DFT results

Within PET-OMAD-S (machine-learned potential), Se_Te[0] (next to 3 Mo) in WMoSe2Te2 (space group P3m1) (24-atom simulation cell, with respect to the elemental phases) (remark: doubtful: it includes the strain energy of another functional's geometry) is found to have a formation energy of -0.71 eV.
Within PBEsol, V_O[0] in magnesium oxide (MgO) (space group Fm-3m) (O-rich limit, 32-atom supercell) is found to have a formation energy of 6.82 eV.
Al_i[0] in gallium aluminum antimonide (GaAl5Sb6) (space group P3m1) (48-atom simulation cell, with respect to the elemental phases) was studied in PBEsol (remark: doubtful: it includes the strain energy of another functional's geometry), where its formation energy equals 1.66 eV.
A neutral Mn-on-Rh antisite in LiMnRhO4 (space group Imma) (28-atom cell, from the pure elements) was studied in r2SCAN (remark: doubtful: it includes the strain energy of another functional's geometry), where its formation energy equals -2.42 eV.
V_O[0] (4-fold site) in strontium titanium oxide (SrTiO3) (space group P4mm) (40-atom simulation cell, with respect to the elemental phases) was studied in PW91 (remark: doubtful: it includes the strain energy of another functional's geometry), where its formation energy equals 5.08 eV.
Within PBE, V_W[0] in bcc W (32-atom simulation cell, with respect to the elemental phases) (remark: doubtful) is found to have a formation energy of 3.15 eV. In experiments on W (bcc, Im-3m), the vacancy formation energy is 3.6 eV (quenching).
Al_Cu[0] in CuSb2AlTe5 (space group P3m1) (36-atom simulation cell, with respect to the elemental phases) was studied in LDA (remark: doubtful: it includes the strain energy of another functional's geometry), where its formation energy equals -0.87 eV.
Within PBEsol, Ti_Nb[0] in intermetallic TiNbRu4Al2 (space group R-3m) (32-atom simulation cell, with respect to the elemental phases) is found to have a formation energy of -0.34 eV.
Ni_Co[0] in intermetallic CoNiCu (space group I4mm) (27-atom simulation cell, with respect to the elemental phases) was studied in PET-OMat-S (machine-learned potential), where its formation energy equals -0.07 eV.
A neutral Na vacancy in NaLi3H4 (space group Pm-3m) (32-atom cell, from the pure elements) was studied in PW91 (remark: doubtful: it includes the strain energy of another functional's geometry), where its formation energy equals 2.87 eV.
Within PBE, Zn_i[0] in wurtzite ZnSe (space group P63mc) (Se-rich limit, 36-atom supercell) is found to have a formation energy of 3.80 eV.
Within LDA, N_i[0] in palladium cobalt silicide (PdCo3Si8) (space group Cmmm) (24-atom simulation cell, with respect to the elemental phases) is found to have a formation energy of 0.98 eV.
Within PBEsol, Ti_Zn[0] in B2 TiZn (space group Pm-3m) (Zn-rich limit, 32-atom supercell) is found to have a formation energy of 1.29 eV.
Within PBEsol, a neutral Ti vacancy in Ti2AlN (space group Cmcm) (under -0.5% of biaxial strain in the (10-10) plane (on the ordered crystal's own axes), 32-atom cell, from the pure elements) is found to have a formation energy of 3.85 eV.
V_Te[0] in potassium telluride (K2Te) (space group Fm-3m) (K-rich limit, 24-atom supercell) was studied in PBE, where its formation energy equals 0.61 eV.
V_S[0] (site 2 of 4) in molybdenum rhenium sulfide (Mo3ReS8) (space group Pmm2) (24-atom simulation cell, with respect to the elemental phases) was studied in PBE (remark: doubtful: it includes the strain energy of another functional's geometry), where its formation energy equals 1.41 eV.
V_S[0] in titanium sulfide (TiS2) (space group P-3m1) (S-rich limit, 27-atom supercell) was studied in PBE+D3(BJ), where its formation energy equals 2.29 eV.
Within PET-OMat-S (machine-learned potential), V_P[0] in InAlPAs (space group P3m1) (36-atom simulation cell, with respect to the elemental phases) is found to have a formation energy of 3.11 eV.
Mo_W[0] in tungsten molybdenum nitride (WMoN2) (space group P63/mmc) (32-atom supercell, +0.75% in-plane biaxial strain, (0001)-oriented in the ordered crystal's frame, pure-element reservoirs) was studied in AM05 (remark: doubtful: it includes the strain energy of another functional's geometry), where its formation energy equals -0.57 eV.
V_F[0] (4-fold site) in barium strontium fluoride (BaSrF4) (space group R-3m) (24-atom simulation cell, with respect to the elemental phases) was studied in SevenNet-l3i5+D3(BJ) (machine-learned potential), where its formation energy equals 6.21 eV.
Cd_Te[0] in sphalerite-type CdTe (Te-rich limit, 32-atom supercell) was studied in MACE-MPA-0 (machine-learned potential), where its formation energy equals 3.35 eV.
Within WC, a neutral Ni-on-P antisite in NiSi3P4 (space group I-42m) (32-atom cell, from the pure elements) (remark: doubtful: it includes the strain energy of another functional's geometry) is found to have a formation energy of 1.46 eV.
V_Se[0] (3-fold site) in Sc2Se2Te (space group R3m) (35-atom supercell at -1% equibiaxial strain parallel to (0001), pure elements as reservoirs) was studied in MACE-MPA-0+D3(BJ) (machine-learned potential), where its formation energy equals 3.27 eV.
Within PET-OMat-S (machine-learned potential), V_Cd[0] in BaCdPF (space group P4/nmm) (32-atom simulation cell, with respect to the elemental phases) is found to have a formation energy of 1.85 eV.